In the lab, YGe (Cmcm) shows a band gap of 0 eV (metallic, no gap). CrB-type YGe (space group #63) was studied in HISS, where its calculated band-gap energy equals 0.00 eV.
Ti2Ni3 (space group I4/mmm) was studied in MACE-MPA-0 (machine-learned potential), where its single-crystal elastic constant C44 equals 59.57 GPa, its ω_max(Γ) of the simulation cell equals 227.6 cm⁻¹ and its Poisson's ratio (Voigt–Reuss–Hill average) equals 0.393.